Simulation summary

| Formula | Symmetry | Functional | Result |
|---|---|---|---|
| PdTa4 | No. 69 | DFT-r2SCAN | atomic volume 17.3 Å³/atom |
| AlCa2SrO | No. 123 | DFT-r2SCAN | absolute value of eQV_zz/h at the calcium nucleus 4.04 MHz; highest nuclear quadrupole resonance frequency of calcium 0.862 MHz; V_zz(Al) -1.35 ×10²¹ V/m²; asymmetry parameter η of the Al EFG tensor 0.00; absolute value of eQV_zz/h at the aluminum nucleus 4.80 MHz; highest nuclear quadrupole resonance frequency of aluminum 1.44 MHz |
| Ta2Sr2O7 | No. 12 | DFT-r2SCAN | ΔH_f -3.22 eV/atom |
| Fe25La2P12 | No. 55 | DFT-r2SCAN | V_zz(La) -5.48 ×10²¹ V/m²; asymmetry parameter η of the La EFG tensor 0.51; absolute value of eQV_zz/h at the lanthanum nucleus 27.3 MHz; highest nuclear quadrupole resonance frequency of lanthanum 5.68 MHz |
| MnNbF6 | P-1 | r²SCAN+U | stiffness coefficient c44 27.1 GPa; stiffness coefficient c55 27.8 GPa; stiffness coefficient c66 19.6 GPa; stiffness coefficient c14 -11.6 GPa; stiffness coefficient c15 -0.3 GPa; stiffness coefficient c16 -1.3 GPa |
| La2NiPd3Sn4 | P-4m2 | DFT-r2SCAN | (ρλ)_max (worst transport axis) 24.2 ×10⁻¹⁶ Ω m² |
| In4LaBa | No. 216 | DFT-r2SCAN | L* value 80; CIELAB a* -2; colour coordinate b* -4; CIELAB chroma C* 4 |
| Y2LaS4 | No. 63 | DFT-r2SCAN | average volume of lanthanum atoms by Bader partitioning 21.7 Å3; average volume of yttrium atoms by Bader partitioning 14.7 Å3; average volume of sulfur atoms by Bader partitioning 29.3 Å3 |